Compound; Space group; Case; Theory; Remark; Result; observed
Hf3PtAl3Ge2; P-62m; -; PBEsol; -; lowest zone-centre optic mode frequency (negative when imaginary) 48.16 cm-1; -
Sc4AgCu; P4/mmm; -; PET-OMat-S (machine-learned potential); -; average volume per atom 21 Å³ per atom; -
α-SnF2; C2/c; neutral Sn vacancy (3-fold site), 48-atom cell; PBEsol; -; "calculated largest energy gap near the Fermi level 2.668 eV; calculated energy separation between the highest filled and lowest empty states 2.668 eV"; -
TaFeGe; P63mc; Nb substituting for Ta, 1 in 12; r2SCAN; -; "N(E) within ~0.4 eV of EF 0.430 states/eV per atom; spin polarization P close to the Fermi level -35.07 %; total magnetization of the cell 18.58 Bohr magnetons; largest atomic spin magnetic moment 1.900 Bohr magnetons"; -
CaNiCN; P4/nmm; (100) surface, 8.6 Å thick film; MACE-MPA-0 (machine-learned potential); -; specific surface energy 1.1 J m-2; -
Hf2TaMoSi2; Pmn21; -; PET-OMAD-S (machine-learned potential); -; average volume per atom 17 Å³ per atom; -
Zr2Ti4MoN7; C2/m; (001) surface, 13.5 Å thick film; PBEsol; -; "average nearest-neighbour interatomic distance 2.049 angstrom; slab thickness d between the centres of the outermost atoms 12.37 angstrom; minimum distance between any two atoms 1.921 angstrom"; -
AlSiP3; Pnma; (100) surface, 5.9 Å thick film; SCAN; doubtful: it includes the strain energy of another functional's geometry; specific surface energy 0.6 J m-2; -
Mg4Pt2PdAu; R-3m; -; EAM (force field); -; lowest zone-centre optic mode frequency (negative when imaginary) 65.55 cm-1; -
CaMg3Al8; P3m1; Sn substituting for Al (site 4 of 4), 1 in 24; HSE12; -; N(E) within ~0.4 eV of EF 0.354 states/eV per atom; -
Ti6CO2; Pnnm; (001) surface, 4.4 Å film; r2SCAN+D3(BJ)-ATM; -; N(E) within ~0.2 eV of EF 0.765 states/eV per atom; -
RuCoCu2; P4/mmm; Mn(Co), 1 out of 9; r2SCAN; -; "N(E) within ~0.4 eV of EF 0.731 states/eV per atom; spin polarization P close to the Fermi level -9.09 %; total magnetization of the cell 29.72 Bohr magnetons; largest atomic spin magnetic moment 3.757 Bohr magnetons"; -
FeTi2O5; P-1; -; HSE06; -; "calculated energy separation between the highest filled and lowest empty states 1.674 eV; largest atomic spin magnetic moment 3.603 Bohr magnetons"; -
β-CaB2H8; P42/m; Sr(Ca), 1 out of 4; r2SCAN; -; substitution energy E_sub -0.3 eV; -
CsRb3Au4O4; Imm2; -; r2SCAN; -; average volume per atom 25 Å³ per atom; -
Ba2AgSbO6; I4/m; -; HSE06; -; average volume per atom 15 Å³ per atom; -
magnesium cyanamide; Pnma; (010) surface, 8.1 Å thick film; HISS; -; calculated energy band gap 5.2 eV; -
stannite-type silver zinc tin sulfide; -; Cd(Ag), 1 out of 8; PBEsol; -; calculated energy separation between the highest filled and lowest empty states 0.000 eV; -
UPd2Si2; Fmmm; -; PBEsol; -; "N(E) within ~0.4 eV of EF 1.487 states/eV per atom; largest atomic spin magnetic moment 1.853 Bohr magnetons"; UPd2Si2 (ThCr2Si2 type, I4/mmm): ordered moment = 2 μB (for U)
Hf3TaAl2C2; P3m1; Zr substituting for Hf (site 2 of 3), 1 in 12; r2SCAN; -; N(E) within ~0.4 eV of EF 0.310 states/eV per atom; -
UPd2Ga; Pnma; Nb(U), dopant: Nb, 25%; LDA; -; "N(E) within ~0.4 eV of EF 1.635 states/eV per atom; spin polarization P close to the Fermi level 58.08 %; total magnetization of the cell 5.688 Bohr magnetons; largest atomic spin magnetic moment 1.746 Bohr magnetons"; -
InAl4As2Sb3; Cm; v(Al)^× (site 4 of 4), 30-atom supercell, referenced to the pure elements; HSE06; doubtful: it includes the strain energy of another functional's geometry; formation enthalpy 3.7 eV; -
AgMnBr3; C2/m; (110) surface, 11.5 Å film; HISS; -; EA 3.6 eV; -
Mg2HfPt3; P-3m1; (10-10) surface, 3.9 Å thick film; mBEEF; -; calculated energy band gap 0.0 eV; -
BaSrPdAg; F-43m; v(Ba)^×, 32-atom supercell; r2SCAN; -; "mean outward relaxation of the nearest neighbours around the defect 0.165 angstrom; maximum change in position of a host atom 0.319 angstrom"; -
stannite Cu2CdSnTe4; -; Mg(Cu), 1 out of 8; HSE06; -; calculated energy separation between the highest filled and lowest empty states 0.000 eV; -
MnNi4Si2Ge4; I-42m; -; PBEsol; -; average volume per atom 14 Å³ per atom; -
InGa6As4Sb3; P1; v(As)^× (site 1 of 4), 28-atom supercell; r2SCAN; -; "mean outward relaxation of the nearest neighbours around the defect -0.245 angstrom; maximum change in position of a host atom 1.041 angstrom"; -
MoNi5; P-62m; (10-10) surface, 11.3 Å thick film; r2SCAN; -; N(E) within ~0.2 eV of EF 1.137 states/eV per atom; -
VMo2TaS8; P3m1; Va(S)^× (site 6 of 8), 36-atom supercell; r2SCAN+D3(BJ); doubtful; "spin polarization P close to the Fermi level -29.44 %; total magnetization of the cell 5.067 Bohr magnetons"; -
Ti2IrGe2; P4/mnc; (100) surface, 12.8 Å film; HSE03; doubtful: it includes the strain energy of another functional's geometry; specific surface energy 1.6 J m-2; -
Cs3RbGd4Se8; R-3m; -; PBEsol; -; "longitudinal wave velocity of the polycrystalline aggregate 3.402 km s⁻¹; polycrystalline shear wave velocity 1.952 km s⁻¹; ΘD (elastic) 204.3 K"; -